[r2SCAN+rVV10] (2×1)-reconstructed Si(100) surface with one Si–NH2 and one Si–H per dimer, all Si–NH2 on the same side of the row, Cl atom (bonded to Si of the surface) of reacted Cl2 (split into Cl (on Si) and Cl (with no bond to the surface)), surface coverage 0.85 nm⁻² (remark: other products may be lower): distance from adsorbate Cl to the bonded surface Si atom = 2.12 Å, vertical position with respect to the top non-H surface atom prior to adsorption = 0.2 Å